Computed values

PBEsol ΔSCF on r2SCAN+rVV10 geometries predicts that a surface Si atom (bonded to 3 Si, and to N of the adsorbate; 0.4 Å below the adsorbate-free surface's top heavy atom) beside intact adsorbed tBuNH2 on bare Si(100), with buckled dimers (p(2×2)) (coverage 0.85 per nm²) has a core-level Si 2p3/2 binding energy (from the vacuum level of the adsorbate-free surface, calibrated to one measured line) of 105.07 eV and a core-level Si 2p3/2 binding-energy shift (relative to the substrate's own line) of 0.73 eV.